Simulation summary

molybdenum (110) surface, bare before adsorption, with 1.2 × 10¹⁴ H atoms/cm² adsorbed, reaction 1/2 H2(g) → H(surface), 0.84 nm² surface cell
functional: rev-vdW-DF2//r2SCAN+rVV10
remark: r2SCAN+rVV10 missed its lab check
mean differential reaction energy over the range from zero to this coverage: -0.70 eV

N(CH3)2 adlayer on the Ru/Si-terminated RuSi(110) surface (CsCl structure), surface cell area 0.97 nm²
functional: RPBE//rev-vdW-DF2
remark: not checked against measurements; the surface itself rearranges
average formation energy ΔE_form per adsorbed species at 6.2 adsorbates/nm², with gaseous CH4, NH3 and H2 as references: 3.67 eV

amorphous In-Ga-Zn oxide (In:Ga:Zn = 1:3:2), Ga atom (bonded to 4 O; 3.58 Å from the defect) at interstitial H (charge -1; as H on metal; nearest metals In at 1.8 Å, Zn at 2.2 Å, Zn at 2.9 Å, Zn at 2.9 Å and Ga at 3.1 Å)
functional: LAK on r2SCAN geometries
remark: such values missed their lab check; a learned potential made the glass; usually not the lowest form at this charge; includes a lasting rearrangement of the glass
⁷¹Ga C_Q: 22.0 MHz

amorphous SiO2 with 4.1 OH per nm², dichlorobis(cyclopentadienyl)hafnium adsorbed on a full inhibitor layer of bis(dimethylamino)dimethylsilane (bound by SiMe2(NMe2)2 + H* → SiC4H12N* + C2H7N; 2.1 per nm²), 1.45 nm² cell
functional: transition-state theory on HSE06-D3(BJ)//r2SCAN+rVV10
remark: not checked against measurements; one patch of a glass that a learned potential made; the slab has a lower form; with estimated vibrations
kB T² d ln k_des/dT for molecular desorption at 250 °C: 0.84 eV
common logarithm of k_des in s⁻¹ for the molecularly adsorbed species leaving intact at 150 °C: 7.6
common logarithm of k_des in s⁻¹ for the molecularly adsorbed species leaving intact at 250 °C: 9.5
common logarithm of k_des in s⁻¹ for the molecularly adsorbed species leaving intact at 350 °C: 10.8